Computed values

When MgCo₄S₆ (space group #148) is calculated with PET-OMat-S (machine-learned potential), the GH is 57.76 GPa, the Young's modulus (Voigt–Reuss–Hill average) is 148.6 GPa, the c11 is 190.9 GPa, the c12 is 69.70 GPa, the c13 is 79.97 GPa and the c33 is 202.3 GPa.